{"compound": "4H-silicon carbide", "system": "Mn replacing Si, Si_h site, net magnetic moment 4 μB when the charge is -1 and 5 μB when it is -2", "method": "DD-r²SCAN", "ε(2−/−) − E_v [eV]": 2.24, "E_c − ε(2−/−) [eV]": 1.27}
{"compound": "wurtzite CdSe", "space_group": "P63mc", "system": "P on Cd's site", "method": "G0W0@r²SCAN + r²SCAN+rVV10 relaxation energies", "remark": "spin-orbit coupling matters here, and is left out; a charge may not be stable; an unsure finite-size correction; not converged with the cell's size; not checked against measurements", "ε(2+/3+) − E_v [eV]": 0.49}
{"compound": "rhombohedral barium titanate", "system": "C interstitial defect", "method": "DFT-HSE06", "remark": "a lower state may be missing; the host's gap is unsure; this method missed its lab check", "ε(2+/4+) − E_v [eV]": 2.93, "E_c − ε(2+/4+) [eV]": 1.36, "ε(−/2+) − E_v [eV]": 3.34, "E_c − ε(−/2+) [eV]": 0.95, "ε(2−/−) − E_v [eV]": 3.73, "E_c − ε(2−/−) [eV]": 0.56}
{"compound": "ferroelectric orthorhombic hafnium oxide", "system": "Si interstitial defect", "method": "DFT-HSE06", "remark": "a lower state may be missing; the host's gap may be too narrow; the guest may have taken a host atom's site; this method missed its lab check", "ε(4−/2−) − E_v [eV]": 5.17, "E_c − ε(4−/2−) [eV]": 0.90}
{"compound": "InGaZnO4", "space_group": "P2/m", "system": "Hf on In's site next to interstitial O, with its cations ordered, in its lowest form at each charge", "method": "DD-r²SCAN", "remark": "not checked against measurements", "ε(+/2+) − E_v [eV]": 1.00, "∂(ε(+2/+1) − E_VBM)/∂P [meV/GPa]": -30, "pressure derivative of the (+2/+1) level depth below the conduction-band minimum [meV/GPa]": 53}
{"compound": "Zn on Sn's site in free-standing monolayer SnO", "method": "dielectric-dependent range-separated hybrid r²SCAN", "remark": "the defect holds the carrier little better than the perfect sheet does; such values missed their lab check", "ε(+/2+) − E_v [eV]": 0.17, "E_c − ε(+/2+) [eV]": 5.45, "position of the +2/+1 defect transition level relative to E_vac [eV]": -6.88, "ε(0/+) − E_v [eV]": 0.82, "E_c − ε(0/+) [eV]": 4.80, "position of the +1/0 defect transition level relative to E_vac [eV]": -6.24}
{"compound": "free-standing 2H-MoTe2 monolayer with Hf at the Mo site", "method": "DFT-HSE06", "remark": "such values missed their lab check", "ε(−/0) − E_v [eV]": 0.63, "E_c − ε(−/0) [eV]": 0.94, "position of the 0/-1 defect transition level relative to E_vac [eV]": -4.59, "ε(2−/−) − E_v [eV]": 1.29, "E_c − ε(2−/−) [eV]": 0.28, "position of the -1/-2 defect transition level relative to E_vac [eV]": -3.93}
{"compound": "intralayer interstitial C in free-standing monolayer SnS2 (1T phase)", "method": "r²SCAN+rVV10+SOC", "remark": "depends on the cell's size; the same atoms are lower as another defect; such values missed their lab check", "ε(0/+) − E_v [eV]": 1.40, "E_c − ε(0/+) [eV]": 0.56, "position of the +1/0 defect transition level relative to E_vac [eV]": -5.71, "ε(−/0) − E_v [eV]": 2.09, "E_c − ε(−/0) [eV]": -0.13, "position of the 0/-1 defect transition level relative to E_vac [eV]": -5.03}